First-principles data

Compound; System; Theory; Remark; Vacuum-level difference ΔE_vac between the two sides (absolute value) [eV]; Shift in bulk-based ionization potential from the bare-slab value (averaged over both surfaces) [eV]
a free-standing (111) film of 5 cation layers cut from monoclinic (P21/c) HfO2; with 5 H2O taken up on each face per 49 Å² cell; r2SCAN+rVV10; "not checked against measurements; some molecules are loosely bound and turn easily; sensitive to the arrangement of H"; 0.01; -2.01